Simulation summary

At the ωB97X-D3(BJ) level, the transition state of the gas-phase protolysis ScCp3 + HI → ScCp2I + CpH (singlet path) shows a breaking scandium–carbon bond distance of 2.56 Å, a Mayer bond order (MBO) of the Sc–C bond being broken of 0.87, a breaking hydrogen–iodine bond distance of 1.69 Å, a Mayer bond order (MBO) of the H–I bond being broken of 0.73, a forming Sc–I bond length of 3.18 Å and a Mayer's bond order for the nascent scandium-iodine bond of 0.36.